Task: estimate the r2SCAN meta-GGA result for La<sub>2</sub>Pt<sub>3</sub> (Cmce).
Answer: states at the Fermi level per eV per atom of its element (La 5d) 0.54, states at the Fermi level per eV per atom of its element (La 4f) 0.055 and states at the Fermi level per eV per atom of its element (Pt 5d) 0.16

Q: What does r2SCAN meta-GGA give for CaFe2O4-type BaGd<sub>2</sub>O<sub>4</sub>?
A: The largest spin moment within a sphere is 6.85 μB and the best other order less best altermagnet is -1.7 meV per magnetic atom.